First-principles data

## ordered Rb0.8K0.2I(110) in I4/mmm, 14.5 Å film
HSEsol results
electron affinity χ: 1.57 eV

## Fe5Si3 in Im-3m, Mn(Fe) (next to 8 Fe), 20% Mn
PBEsol+DMFT results
maximum PM-phase persistent d-shell moment: 2.631 μ_B
largest equal-time local magnetic moment of any d shell: 2.978 μ_B

## MgCu2SiSe4 in Pmn21, Pt substituting for Si, 1 in 4
HSE06 results
substitution energy E_sub: 2.67 eV

## Ta2NbCN2 in P3m1
r2SCAN+SOC results
mean density of states in a window of roughly ±0.2 eV centred on E_F: 0.396 states/eV per atom

## CaPd2In7 in I4/mmm, neutral Vac(In) (5-fold site), 30-atom cell
HSE06 results
mean density of states in a window of roughly ±0.4 eV centred on E_F: 0.351 states/eV per atom

## Ni2CuIn(100) in I-4m2, 9.3 Å film
LDA results
work function: 4.74 eV

## Ba3MoO6 in C2/m, (010) surface, 9.1 Å film
PBEsol results
remark: doubtful: the cells may differ in a second way, such as a distortion that only some of them made, so their differences needn't come from the stated change
surface energy: 0.81 J/m2

## LaPd4Sn6, (001) thin film, about 10 Å thick (on the ordered crystal's own axes), with In for the outermost Sn
r²SCAN results
mean density of states in a window of roughly ±0.2 eV centred on E_F: 0.557 states/eV per atom